Simulation summary

| Crystal | System | Method | Remark | Distance from Al to its nearest bonded Ru neighbour [Å] | Maximum Al–Ru bond length [Å] | Al-Al bond length (min) [Å] | Al-Al bond length (max) [Å] | Shortest surface–adsorbate Al–C distance [Å] | Al-C bond length to adsorbate (max) [Å] |
|---|---|---|---|---|---|---|---|---|---|
| bare (110) face of RuAl | surface Al atom (bonded to 6 Ru and 3 Al, and to 2 C of the adsorbate; 0.1 Å below the adsorbate-free surface's top heavy atom) beside intact adsorbed (benzene)(1,3-cyclohexadiene)ruthenium, surface coverage 1.00 nm⁻² | r2SCAN+rVV10 | partly dissociated, with a bond stretched by over 18%; at best metastable, as a reacted form is lower | 2.46 | 2.60 | 2.84 | 3.00 | 2.31 | 2.37 |